DFT results

Task: estimate the HSE06 on r2SCAN geometries result for an In atom (bonded to 6 O; 2.74 Å from the defect) at interstitial H (charge -1; as a hydroxyl; nearest metals In at 2.6 Å, Zn at 2.6 Å, Ga at 2.7 Å, In at 2.7 Å and In at 2.7 Å) in amorphous InGaZnO4 (a-InGaZnO4) (remark: such values missed their lab check, which had only other elements; a learned potential made the glass; metals trap two of the electrons, and in HSE06 such forms are almost never as stable as charge +1).
Answer: C_Q(¹¹⁵In) -200 MHz

Q: What does DFT-r2SCAN give for an In atom (neighbours O at 2.09, 2.18, 2.27, 2.28 and 2.40 Å; H at 1.78 Å; nearest metal Zn at 2.92 Å; 1.78 Å from the defect) at interstitial H (charge -1; as H on metal; nearest metals In at 1.8 Å, Zn at 1.9 Å, In at 2.7 Å, Zn at 2.8 Å and Zn at 3.6 Å) in amorphous 5:1:3 indium-gallium-zinc oxide (remark: such values missed their lab check, which had only other elements; a learned potential made the glass; usually not the lowest form at this charge)?
A: The C_Q(¹¹⁵In) is -358 MHz and the electric field gradient asymmetry parameter is 0.58.

Task: estimate the DFT-r2SCAN result for an In atom (bonded to 5 O; to 6 O without the defect; 2.40 Å from the defect) at an O vacancy holding two H (charge +2; as one H on metal and a hydroxyl; the missing O was bonded to 4 In; nearest metals In at 2.0 Å, In at 2.3 Å, In at 2.4 Å, In at 3.0 Å and In at 3.7 Å) in amorphous In2O3 (a-In2O3) (remark: such values missed their lab check, which had only other elements; a learned potential made the glass).
Answer: C_Q(¹¹⁵In) 187 MHz and electric field gradient asymmetry parameter 0.79

Q: What does DFT-r2SCAN give for an In atom (bonded to 6 O; 3.60 Å from the defect) at an O vacancy holding one H (charge -1; as H on metal; the missing O was bonded to 1 In, 1 Ga and 1 Zn; nearest metals Ga at 1.8 Å, Zn at 2.0 Å, In at 2.5 Å, Zn at 3.0 Å and Zn at 3.3 Å) in amorphous 2:1:2 indium-gallium-zinc oxide (remark: such values missed their lab check, which had only other elements; a learned potential made the glass; it may ionize in a larger cell; metals trap two of the electrons, and in HSE06 such forms are almost never as stable as charge +1; includes a lasting rearrangement of the glass)?
A: The C_Q(¹¹⁵In) is -152 MHz and the electric field gradient asymmetry parameter is 0.55.

Task: estimate the LAK on r2SCAN geometries result for an In atom (bonded to 5 O; 2.83 Å from the defect) at interstitial H (charge -1; as H on metal; nearest metals Zn at 1.8 Å, In at 1.9 Å, In at 2.8 Å, Zn at 3.1 Å and Ga at 3.3 Å) in amorphous In-Ga-Zn oxide (In:Ga:Zn = 3:1:2) (remark: such values missed their lab check, which had only other elements; a learned potential made the glass; usually not the lowest form at this charge).
Answer: C_Q(¹¹⁵In) -183 MHz

Task: estimate the DFT-r2SCAN result for an In atom (bonded to 6 O at 2.10 to 2.45 Å) in amorphous 2:1:1 indium-gallium-zinc oxide (defect-free, quenched sample 6) (remark: such values missed their lab check, which had only other elements; a learned potential made the glass).
Answer: C_Q(¹¹⁵In) -189 MHz and electric field gradient asymmetry parameter 0.51

Q: What does DFT-r2SCAN give for an In atom (bonded to 6 O at 2.09 to 2.43 Å) in amorphous In-Ga-Zn oxide (In:Ga:Zn = 2:2:1) (defect-free, quenched sample 1) (remark: such values missed their lab check, which had only other elements; a learned potential made the glass; the sign means little, as η is near 1)?
A: The C_Q(¹¹⁵In) is -166 MHz and the electric field gradient asymmetry parameter is 0.95.

Task: estimate the LAK on r2SCAN geometries result for an In atom (bonded to 5 O and 1 H; to 6 O without the defect; 2.08 Å from the defect) at an O vacancy holding one H (charge -1; as H on metal; the missing O was bonded to 1 In and 2 Ga; nearest metals Ga at 1.9 Å, Ga at 2.1 Å, In at 2.2 Å, In at 3.5 Å and Ga at 3.7 Å) in amorphous In-Ga-O with In:Ga = 1:1 (remark: such values missed their lab check, which had only other elements; a learned potential made the glass; metals trap two of the electrons, and in HSE06 such forms are almost never as stable as charge +1).
Answer: C_Q(¹¹⁵In) 292 MHz

Task: estimate the HSE06 on r2SCAN geometries result for an In atom (bonded to 5 O; to 6 O without the defect; 2.34 Å from the defect) at an O vacancy (charge 0; the missing O was bonded to 2 In and 2 Zn; nearest metals Zn at 1.6 Å, In at 2.0 Å, Zn at 2.1 Å, In at 2.3 Å and Zn at 3.4 Å) in amorphous In-Zn-O with In:Zn = 1:1 (remark: such values missed their lab check, which had only other elements; a learned potential made the glass; it may ionize in a larger cell).
Answer: C_Q(¹¹⁵In) -251 MHz

Task: estimate the HSE06 on r2SCAN geometries result for an In atom (bonded to 5 O; to 6 O without the defect; 2.19 Å from the defect) at an O vacancy (charge 0; the missing O was bonded to 4 In; nearest metals In at 1.6 Å, In at 2.0 Å, In at 2.2 Å, In at 2.6 Å and Ga at 3.7 Å) in amorphous In-Ga-Zn oxide (In:Ga:Zn = 4:1:1) (remark: such values missed their lab check, which had only other elements; a learned potential made the glass; it may ionize in a larger cell).
Answer: C_Q(¹¹⁵In) 99 MHz

Task: estimate the HSE06 on r2SCAN geometries result for an In atom (bonded to 6 O; 3.16 Å from the defect) at an O vacancy holding one H (charge +1; as H on metal; the missing O was bonded to 2 In and 1 Ga; nearest metals Ga at 1.6 Å, In at 2.2 Å, In at 2.6 Å, In at 3.2 Å and In at 3.6 Å) in amorphous 3:1:1 indium-gallium-zinc oxide (remark: such values missed their lab check, which had only other elements; a learned potential made the glass).
Answer: C_Q(¹¹⁵In) 160 MHz